Calculated properties

| compound | space group | system | lab value | method | remark | low-frequency dielectric constant |
|---|---|---|---|---|---|---|
| SrCu2SiS4 | I-42m | (001) in-plane biaxial strain of +3.6%, no out-of-plane cell relaxation | - | r2SCAN+D3(BJ)-ATM | - | 12 |
| AlSiO3 | P-31m | - | - | r2SCAN+D3(BJ)-ATM | - | 7 |
| PbB2SnO6 | R-3 | - | - | PBEsol | - | 15 |
| LiThNSe | R-3m | - | - | r2SCAN | - | 16 |
| Ba2SrCl6 | P-62m | [1-100], [0001] shear strain component = +3% | - | PBEsol | - | 10 |
| KLaO2 | P63/mmc | - | - | r2SCAN+D4 | - | 17 |
| Ga2S2Te | I41md | (110) in-plane biaxial strain of +1.5% | - | PBEsol | - | 9 |
| K2TeO4 | I-42m | - | - | PBEsol | - | 4 |
| SrMgOTe | P63mc | - | - | r2SCAN+D3(BJ)-ATM | - | 9 |
| LiLuTe2 | P-3m1 | - | - | PBEsol | - | 20 |
| RbPtO6I | P312 | (11-20) in-plane biaxial strain of +1.6%, no out-of-plane cell relaxation | - | PBEsol | - | 8 |
| CaNb2O6 | C2/m | (001) in-plane biaxial strain of -1% | unstrained CaNb2O6 (Pbcn): static permittivity = 22.8 (298 K, component 11, at 5-500 kHz) | r2SCAN | - | 14 |
| BaYSe2F | P4/mmm | (001) in-plane biaxial strain of -3%, no out-of-plane cell relaxation | - | PBEsol | - | 30 |
| AcScSeO6 | P312 | - | - | r2SCAN+D3(BJ) | - | 15 |
| YTeF | C2/m | - | - | r2SCAN | doubtful | 24 |
| monoclinic HfMo2O8 | C2/c | (001) in-plane biaxial strain of +2% | - | PBEsol | - | 14 |